Computed values

## gaseous SiCl3(hfac), name: trichloro(hexafluoroacetylacetonato)silane
ωB97M-V//ωB97X-D3(BJ) results
C 2p share of the extra electron's orbital in the relaxed anion: 66 %
O 2p share of the extra electron's orbital in the relaxed anion: 23 %
F 2p share of the extra electron's orbital in the relaxed anion: 5 %
root-mean-square radius of the extra electron's orbital in the relaxed anion: 1.9 Å

## zircon (ZrSiO4), H_i-V_O associate, charge -2, spin 1/2, about C1 symmetry, nucleus: Si with 4 O at 1.59 to 1.64 Å, 3.23 Å from the atom with the most spin
DD-PBE0 on HSE06 geometries results
net spin on the atom (in its Voronoi cell): 0.004 electrons

## clean Si(100)-p(2×2) with buckled dimers, one impact of a neutral 25 eV Ne atom, launched straight down at a 0 K slab, toward a spot 0.1 Å from the highest Si atom, on a line 0.10 Å from a top Si and 1.82 Å from another Si 1.4 Å below the top
r2SCAN molecular dynamics results
remark: the slab is thin for this impact; one trajectory, not a mean
kinetic energy of the atoms that stay (at the run's end, after 528 fs): 4.22 eV
gain in potential energy (at the run's end, after 528 fs): 10.20 eV
energy carried off by the damping that stands for the surrounding solid (at the run's end, after 528 fs): 9.59 eV

## B diffusion along the Σ5 (001) twist grain boundary in bcc Mo
r2SCAN meta-GGA results
remark: this method missed its lab check
energy of the substitutional B above the most stable state of B there: 0.86 eV
energy of the interstitial B above the most stable state of B there: 0.00 eV

## amorphous In-Ga-Zn oxide (In:Ga:Zn = 3:2:1), O atom (bonded to 2 In and 2 Ga; 2.61 Å from the defect) at interstitial H (charge -1; as H on metal; nearest metals In at 1.8 Å, Ga at 2.5 Å, Zn at 2.7 Å, In at 3.0 Å and Ga at 3.1 Å)
r2SCAN meta-GGA results
remark: not checked against measurements; a learned potential made the glass; usually not the lowest form at this charge; without the cell's charged background, about 0.2 eV higher per unit of positive charge; with the core hole its sign may differ
initial-state O 1s binding-energy shift (relative to its element's mean in the defect-free film): -0.05 eV
initial-state O 1s binding-energy shift (relative to the same atom without the defect): -0.49 eV

## cerium-doped wurtzite Zn0.67Mg0.33O (4.17% of the cation sites) with 4.17% compensating cation vacancies, zero pressure, single Zn28Mg16Ce2O48 SQS realization, lowest switching path found with all atoms free to move independently, 48 f.u.
DFT (PBEsol) results
remark: not checked against measurements
switching barrier: 30.7 meV per formula unit

## protonolysis reaction SiCl4(g) + CH3C(O)OH(g) → SiCl3OC(CH3)(O)(g) + HCl(g)
CCSD(T)//ωB97X-D3(BJ) results
remark: the same calculation in ωB97M-V missed its lab check on activation energies; part of the path wasn't followed, so the barrier may be higher
activation enthalpy at 298 K (from separated reactants, singlet path): 66.2 kJ/mol

## Ti3SiC2 (P6_3/mmc, #194), O at a vacancy trap on the Ti sublattice, vacancy-trapped O, energetically preferred among inequivalent Ti sites, 3 Ti nearest neighbours, plus one Si atom transferred from its own site to an Ti site, vacancy creation counted, O source H2O with H2 evolved, extracted Ti to the pure element
r2SCAN meta-GGA results
remark: not checked against measurements
solution energy (without zero-point energy): 3.28 eV
solution energy (with zero-point energy): 3.06 eV

## amorphous indium zinc oxide with an atomic In:Zn ratio of 1:3, O atom (bonded to 1 In and 3 Zn; 3.74 Å from the defect) at an O vacancy (charge +2; the missing O was bonded to 2 In and 1 Zn; nearest metals In at 2.4 Å, In at 2.4 Å, Zn at 2.7 Å, Zn at 3.0 Å and Zn at 3.4 Å)
HSE06 on r2SCAN geometries results
remark: such values missed their lab check; a learned potential made the glass
quadrupole coupling C_Q of ¹⁷O: 2.82 MHz

## reaction Al(CH3CH(CH2)CH3)2Cl* → Al(CH3CH(CH2)CH3)Cl* + CH3CH(CH2)CH3* on Al/Cu-terminated η2-CuAl(001) (axes b < c < a)
optB88-vdW//rev-vdW-DF2 results
remark: this method puts whole depositions too far uphill
reaction energy (each species adsorbed separately): -0.16 eV

## diffusion of the Cu self-interstitial along the coincidence interface of Al-terminated θ-CuAl2(001) with Ta-terminated WC-type TaN(0001), 3:15 heterointerface supercell, azimuthal angle 15°, misfit strain of 0.1% and -3.7% accommodated in TaN
RPBE results
remark: the same calculation in r2SCAN missed its lab check; an idealized interface; a path might leave an antisite behind; may depend on the cell's width
migration barrier (along [010]): 0.84 eV
migration barrier (along [-100]): 0.84 eV
migration barrier in the easiest direction minus the bulk's: 0.24 eV
migration barrier in the easiest direction minus the bulk's, plus the segregation energy: -1.08 eV

## AlAs (110) surface, otherwise clean, reaction Ga(C2H5)2* → GaC2H5* + H* + C2H4(g) (β-hydride elimination; the group's β H atom goes to a surface Al atom that is three or more bonds from its site) at two bonded surface atoms (Al-H and As-Ga(C2H5)2), surface cell area 1.36 nm²
r2SCAN+rVV10 results
H-Al distance at the transition state (a bond that the reaction forms): 1.92 Å
C-H distance at the transition state (a bond that the reaction breaks): 1.66 Å
Ga-C distance at the transition state (a bond that the reaction breaks, shorter of two): 2.10 Å
Ga-C distance at the transition state (a bond that the reaction breaks, longer of two): 2.42 Å
lower bound on the transition state's imaginary frequency: 693 cm-1

## amorphous In-Ga-Zn oxide (In:Ga:Zn = 1:4:1), O atom (bonded to 1 In and 2 Ga; 2.92 Å from the defect) at an O vacancy holding one H (charge -1; as H on metal; the missing O was bonded to 1 In, 1 Ga and 1 Zn; nearest metals Ga at 1.7 Å, In at 2.0 Å, Zn at 2.2 Å, Ga at 3.2 Å and Ga at 3.7 Å)
r2SCAN meta-GGA results
remark: not checked against measurements; a learned potential made the glass; metals trap two of the electrons, and in HSE06 such forms are almost never as stable as charge +1; without the cell's charged background, about 0.2 eV higher per unit of positive charge; with the core hole its sign may differ
initial-state O 1s binding-energy shift (relative to its element's mean in the defect-free film): -0.06 eV
initial-state O 1s binding-energy shift (relative to the same atom without the defect): 0.11 eV

## surface reaction MoOCl4_ad → MoOCl3_ad + Cl_ad on Si-terminated MoSi2(112) (tetragonal phase) in the presence of 7.3 coadsorbed H per nm², 1.24 nm² surface supercell
RPBE//rev-vdW-DF2 results
remark: the layer rearranges into a higher form than its reference, and a lower one may exist; the saddle has no imaginary mode on a rigid slab; the surface itself rearranges
activation barrier from the adsorbed reactant: 0.25 eV

## reactant complex of the gas-phase abstraction Ru(C6H6)(chd) + Br → Ru(cyclo[CH2CHCHCHCHCH])(C6H6) + HBr, doublet; chd: 1,3-cyclohexadiene
PW6B95-D3(BJ)//ωB97X-D3(BJ) results
remark: not checked against measurements
enthalpy at 298 K relative to the separated reactants: -121.6 kJ/mol

## (101)-oriented α-cristobalite SiO2 with a single-silanol surface concentration of 4.9 × 10¹⁴ cm⁻², Mg atom (bonded to 4 N, and to O of the surface) of intact adsorbed bis(N,N'-diisopropylacetamidinato)magnesium, adsorbed at a surface density of 0.61 × 10¹⁴ per cm²
PBEsol ΔSCF on r2SCAN+rVV10 geometries results
remark: not checked against measurements; at best metastable, as a reacted form is lower
core-level Mg 2p3/2 binding-energy shift (relative to Mg bonded to 4 N in gaseous Mg(iPr-amd)2): 0.81 eV

## ZnO, layered hexagonal, buckling suppressed by constraint, Ce dopant on 4.17% and compensating V_cation on 4.17% of cation sites, zero stress, one Zn44Ce2O48 special quasirandom structure (SQS)
HSE06 on r2SCAN+rVV10 geometries results
remark: not checked against measurements
highest filled level relative to the wurtzite phase's (aligned at the anions): -0.10 eV
lowest empty level relative to the wurtzite phase's (aligned at the anions): -0.04 eV

## amorphous indium gallium oxide with an atomic In:Ga ratio of 1:5, Ga atom (neighbours O at 1.95, 1.96, 1.99 and 2.02 Å; nearest metal Ga at 2.99 Å; 1.83 Å from the defect) with the most spin in its sphere at an O vacancy holding one H (charge 0; as H on metal; the missing O was bonded to 3 Ga; nearest metals Ga at 1.8 Å, Ga at 2.1 Å, Ga at 2.1 Å, In at 3.2 Å and Ga at 3.4 Å)
LAK on r2SCAN geometries results
remark: not checked against measurements; a learned potential made the glass; it may ionize in a larger cell; the isotropic part lacks core polarization; this form is never the stable one in HSE06
isotropic ⁶⁹Ga hyperfine coupling: 1907 MHz
principal ⁶⁹Ga hyperfine value (smallest in size): 1854 MHz
principal ⁶⁹Ga hyperfine value (middle in size): 1856 MHz
principal ⁶⁹Ga hyperfine value (largest in size): 2011 MHz

## bare θ-TaN(0001), ending in Ta, Cl atom (in Cl2Mo; bonded to Mo, and to 3 Ta of the surface) of reacted MoCl5 (split into Cl2Mo (on Ta) and 3 × Cl (on Ta)), coverage 1.12 per nm²
PBEsol ΔSCF on r2SCAN+rVV10 geometries results
remark: its lab check passed, but had no case like this; the surface is metastable, as it has a lower form; other products may be lower
core-level Cl 2p3/2 binding energy (from the Fermi level, calibrated to one measured line): 200.76 eV

## bilayer of GaSe-type GaInSe2 (Se-Ga-In-Se from the bottom) on ZrSe2 in AbC CaaC stacking, site letters run upward, cations lowercase and anions uppercase, layers constrained to equal in-plane lattice constants
optB86b-vdW results
remark: not checked against measurements; sensitive to the choice of valence shells
energy relative to AbC AbbA stacking: 88.29 meV per unit cell
interlayer spacing between the facing atomic planes: 3.693 Å

## B1 MgO, V_O-Ga_Mg associate, charge +1, atom: Mg with 5 O at 2.02 to 2.08 Å, 2.2 Å from the defect
r2SCAN meta-GGA results
Bader charge of Mg (ground state): 1.66 e
change in the Bader charge of Mg (from the perfect crystal): -0.01 e

## N-doped Pca2₁ Hf0.5Zr0.5O2 with N substituting on 3.12% of the anion sublattice and compensating O vacancies on 1.56% of O sites, (001) thin film, in-plane biaxial strain 0%, one Hf16Zr16O61N2 quasirandom supercell, homogeneous ferroelectric switching along the polar/spacer layer-exchange path
HSE06 on r2SCAN+rVV10 geometries results
remark: not checked against measurements
switching barrier: 63.4 meV per formula unit

## non-crystalline HfSiO4, reaction Hf-O + H2S → Hf-SH + H-O of one molecule with one Hf-O bond, attack on Hf bonded to 6 O, cleaving one typical 2.02 Å bond to O that links 3 Hf, at 113° and 147° to that bond
PBE0-D3(BJ) on r2SCAN+rVV10 geometries results
remark: a learned potential made the glass
computed gap of the cell at Γ (before the molecule comes): 6.71 eV
computed gap of the cell at Γ (with the molecule beside it, before it reacts): 6.48 eV

## amorphous In-Ga-Zn oxide (In:Ga:Zn = 5:1:3), Zn atom (bonded to 4 O at 1.90 to 2.00 Å), defect-free, quenched sample 6
r2SCAN meta-GGA results
remark: such values missed their lab check; a learned potential made the glass
quadrupole coupling C_Q of ⁶⁷Zn: -19.1 MHz
field-gradient asymmetry η: 0.83

## BiSbTe3 (P2/m, #10), Ga_Sb, alloy with ordered site occupancies
G0W0 from r2SCAN + r2SCAN+rVV10 relaxation energies results
remark: an unsure finite-size correction; a charge may not be stable; a lower state may be missing; spin-orbit coupling matters here, and is left out; not converged with the cell's size; not checked against measurements
transition level above valence band (0/-2): 0.38 eV

## amorphous indium gallium oxide with an atomic In:Ga ratio of 2:1, O atom (bonded to 4 In at 2.14 to 2.29 Å), melt-quench model no. 6, without defects
HSE06 on r2SCAN geometries results
remark: such values missed their lab check; a learned potential made the glass
quadrupole coupling C_Q of ¹⁷O: -3.26 MHz

## shorted Pt(111)/w-Al0.67Sc0.33N(0001)/Au(111) stack, listed bottom/film/top, 8 cation planes thick, ordered alloy with zigzag chains of the rarer cation, fcc Pt and fcc Au strained to fit the film, abrupt single-domain model, polarized away from the top interface
r2SCAN+rVV10 results
remark: not checked against measurements
out-of-plane polarization in the film's middle as a share of the bulk's: 99 %

## tetragonal SrTiO3 (I4/mcm), Os on Ti's site, charge 0, spin 1, about C1 symmetry, nucleus: O with 1 Ti at 1.93 Å, 1 Os at 2.00 Å and 4 Sr at 2.72 to 2.81 Å, 2.0 Å from the atom with the most spin
HSE06 hybrid DFT results
remark: some of the distortion may be the host's own
principal ¹⁷O hyperfine value (smallest in size): 2.24 MHz
principal ¹⁷O hyperfine value (middle in size): 4.07 MHz
principal ¹⁷O hyperfine value (largest in size): -6.84 MHz
core-polarization part of the isotropic ¹⁷O hyperfine coupling: 2.38 MHz

## CuCl(110) surface, reaction Cu* + Cl* + Hhfac(g) → Cu(hfac)* + HCl(g) at a top Cu atom (originally bonded to 3 Cl), surface unit cell of 1.60 nm²
rev-vdW-DF2//r2SCAN+rVV10 results
remark: not checked against measurements; the whole slab distorted, so it may not be the real surface
reaction energy of the ligand's uptake: 0.60 eV

## Ru at the coincidence heterointerface of Ir(111) on Si-terminated 3C-SiC(111), substituting at the Ir site of greatest compression, areal density one solute per 0.77 nm², 4:3 cell matching, rotation angle 30°, SiC in-plane strains of 1.9% and 1.9%
r2SCAN meta-GGA results
remark: not checked against measurements; an idealized interface, with no sites tried inside the SiC
segregation energy from a substitutional site in bulk Ir (negative if bound): 0.00 eV

## IrAl (Pm-3m), free-standing 5.08 nm thick (110) film, 24 atomic layers
PBEsol + non-self-consistent spin-orbit coupling on rescaled r2SCAN geometries results
density of states at the Fermi level: 0.209 states/(eV atom)

## Si2N2O (Cmc21), vanadium (V, which isn't a vacancy) on Si's site, net spin 2 μB at charge -1 and 3 μB at charge -2
HSE06 hybrid DFT results
remark: such barriers missed their lab check, and real ones can be far lower
classical capture barrier from the configuration-coordinate curves (electron capture at charge -1): 0.12 eV
Marcus capture barrier (electron capture at charge -1): 0.12 eV